Simulation summary

gas-phase silylation Ru(acac)2(CO)2 + SiH4 → Ru(SiH3)(acac)(CO)2 + Hacac, Hacac: acetylacetone (enol), acac: acetylacetonate; transition-state theory with Eckart tunneling on ωB97M-V//ωB97X-D3(BJ) (remark: not checked against measurements; part of the path wasn't followed, so the barrier may be higher); log10 of the bimolecular rate constant in cm³/(molecule·s) at 100 °C (high-pressure limit): -27.3; log10 of the bimolecular rate constant in cm³/(molecule·s) at 200 °C (high-pressure limit): -24.3; log10 of the bimolecular rate constant in cm³/(molecule·s) at 300 °C (high-pressure limit): -22.4; log10 of the bimolecular rate constant in cm³/(molecule·s) at 400 °C (high-pressure limit): -20.9
reaction Ru(Me-amd)* → Ru(CH3NC(CH2)NCH3)* + H* on Ru(10-11), Me-amd: N,N'-dimethylacetamidinate; harmonic transition-state theory on r2SCAN+rVV10//rev-vdW-DF2 (remark: the same calculation in rev-vdW-DF2 missed its lab check on barriers); log10 kf(200 °C) in s⁻¹: 10.1; log10 kf(300 °C) in s⁻¹: 10.6; log10 kf(400 °C) in s⁻¹: 11.0; log₁₀(k_−1/s⁻¹), reverse step, per site with θ = 1 for each reacting adsorbate, T = 300 °C: 6.1
RP-phase Sr3Ti2O7 with 4 Ba_Sr per 2 f.u., lowest arrangement found, stress-free, space group Fmm2; GGA-PBEsol (remark: not checked against measurements); calculated E_gap: 2.09 eV
adsorbed Mo(CH3)Cl3 on Mo(110); RPBE//rev-vdW-DF2 (remark: the same calculation in rev-vdW-DF2 missed its lab check; a bond is so stretched that an adsorbate may be little more than its pieces); formation energy relative to Mo(s), CH4(g), HCl(g) and H2(g): -2.42 eV
single Ge atom adsorbed on free-standing puckered GeS monolayer; dielectric-dependent range-separated hybrid r2SCAN (remark: an unsure charge correction; such values missed their lab check); ε(0/1−) − Ev: 2.70 eV; Ec − ε(0/1−): 0.76 eV; defect level ε(0/-1) with respect to the vacuum level: -3.44 eV; ε(1−/2−) − Ev: 3.06 eV; Ec − ε(1−/2−): 0.40 eV; defect level ε(-1/-2) with respect to the vacuum level: -3.09 eV
wurtzite-type Al0.75Sc0.25N with yttrium substituted on 16.7% of the cation sites, stress-free, one quasi-random Al28Sc12Y8N48 cell; GGA-PBEsol; static dielectric tensor component ε11 = ε22 at constant strain (3 ∥ c): 10.87; static dielectric constant along c at fixed strain: 15.45
surface formed by adsorbing HF on bare AlN(10-10) at an areal density of 4.3 nm⁻², 0.93 nm² cell; r2SCAN+rVV10 (remark: from a provisional projection); average H–N ICOHP of added H bonded to 1 N: -8.63 eV; ICOBI-derived mean bond order of H–N bonds formed by added H having 1 N in the first coordination shell: 0.83
gas-phase reaction WOF4(thf) → WOF4 + THF, thf: tetrahydrofuran; a collision-limit estimate on ωB97M-V//PBE0-D3(BJ) (remark: not checked against measurements); log10 of the upper-bound first-order rate constant (s⁻¹) in the high-pressure limit at 200 °C: 7.3; log10 of the upper-bound first-order rate constant (s⁻¹) in the high-pressure limit at 300 °C: 9.2; log10 of the upper-bound first-order rate constant (s⁻¹) in the high-pressure limit at 400 °C: 10.6